DFT results

Compound	Symmetry	Case	Method	Remark	Result
Ti₃Si₂	P4/mbm, #127	(201) slab	r²SCAN	-	work function φ 4.34 eV
Ru₃Rh₁₃	Amm2, #38	-	r²SCAN	-	enthalpy of formation 0.01 eV per atom
Cu₂CdSiS₄	Pmn2₁, #31	-	HSE06	-	enthalpy of formation -0.66 eV per atom
Cr₃Al	Pm3̄n, #223	-	r²SCAN	-	atomic volume 14.5 Å³ per atom
InAl₂P₃	Cc, #9	-	HSE06	-	computed VBM–CBM gap 2.32 eV
GaSiSe	R-3m	(0001) surface	r2SCAN+rVV10	-	surface energy 0.13 J m⁻²
AgGaTe2	I-42d	-	an optimally tuned hybrid (PBE-based)	-	short-range HFX fraction α_SR (tuned) 30.2 %; spread of the WF selected for tuning 3.19 Å²
Sc₂HfN₃	C2/m, #12	-	r2SCAN+rVV10	-	⟨γ⟩_Wulff 1.79 J m⁻²; flatness of the equilibrium crystal habit 1; elongation of the equilibrium morphology 1; sphericity Ψ of the equilibrium particle shape 0.81; formation energy of a 5-nanometer particle -2.058 eV per atom
LaMgTl	P6̄2m, #189	-	r²SCAN	-	enthalpy of formation -0.48 eV per atom
Y4InTe3	Pm-3m	(100) surface	r²SCAN	-	non-dissociative H₂ adsorption energy with the r2SCAN functional -0.24 eV
LiCaBi	Pnma, #62	-	r²SCAN	-	atomic volume 26.0 Å³ per atom
antifluorite dirhodium phosphide	-	(110) slab	r²SCAN	-	surface energy 1.85 J m⁻²
MgV2Ru3	P-3m1	-	r2SCAN+rVV10	-	⟨γ⟩_Wulff 2.95 J m⁻²; flatness of the equilibrium crystal habit 1.03; elongation of the equilibrium morphology 1; sphericity Ψ of the equilibrium particle shape 0.97; formation energy of a 5-nanometer particle -0.010 eV per atom
Ru₁₅InB₂₄	P3m1, #156	compare: mixture	PBEsol	-	volume V from the PBE functional revised for solids (PBEsol) 9.42 Å³ per atom; PBEsol formation enthalpy ΔH_f at 0 K -0.238 eV per atom
AlIr2O6	P321	-	r²SCAN	-	enthalpy of formation -1.51 eV per atom
ScAsTe	P4/nmm, #129	-	r2SCAN+rVV10	-	enthalpy of formation -1.12 eV per atom
Al₈Sb₇N	F4̄3m, #216	-	PBEsol	-	enthalpy of formation -0.07 eV per atom
K₂MnV₂O₇	P4̄2₁m, #113	-	r2SCAN+U	-	largest atomic magnetic moment 4.01 μ_B; μ_0M 0.00 T; energy of the lowest non-ferromagnetic order relative to the ferromagnetic state -1 meV per magnetic atom
In₄PbBi₃	I4/mcm, #140	(101) slab	r2SCAN+rVV10	-	surface energy 0.51 J m⁻²
Dy2FeN3	Immm	-	PBEsol	4f moments left out	largest atomic magnetic moment 1.79 μ_B; μ_0M 0.00 T; energy of the lowest non-ferromagnetic order relative to the ferromagnetic state -180 meV per magnetic atom
HfSe	P6̄m2, #187	-	r2SCAN+rVV10	-	elastic shear modulus 86 GPa; elastic modulus 214 GPa
Zr₅Hg₃	P4/mmm, #123	(104) slab	r²SCAN	-	work function φ 4.20 eV
Hf₃TaGa₂	Fmm2, #42	(110) slab	r²SCAN	-	work function φ 3.84 eV
HfTiRe	Imma, #74	(121) slab	r²SCAN	-	surface energy 2.50 J m⁻²
AgCrHfS₄	Imma, #74	(001) slab	r²SCAN	-	surface energy 0.62 J m⁻²
Bi₄SnTe₇	P3̄m1, #164	-	HSE06	-	computed VBM–CBM gap 0.66 eV
ThMn₄Al₈	I4/mmm, #139	-	r²SCAN	-	current spin polarization P (majority minus minority) 0.00 %; minimum plasma energy ħω_p over all directions 2.37 eV; maximum plasma frequency over all directions 2.45 eV; ρλ product 27.3 10⁻¹⁶ Ω m²; product of bulk resistivity and mean free path along the most favourable axis 25.8 10⁻¹⁶ Ω m²; product of bulk resistivity and mean free path along the least favourable axis 28.1 10⁻¹⁶ Ω m²
Ta₄GeB	P4/mcc, #124	-	r²SCAN	-	bulk elastic modulus 232 GPa
Tm13In2	P-1	-	r²SCAN	-	bulk elastic modulus 48 GPa
Ga3SiCN3	Pmn21	(120) surface	r2SCAN+rVV10	-	surface energy 2.24 J m⁻²
NiGaF6	R-3	-	r²SCAN	-	enthalpy of formation -2.38 eV per atom
SrPH	Pnma, #62	-	HSE06	-	computed VBM–CBM gap 1.47 eV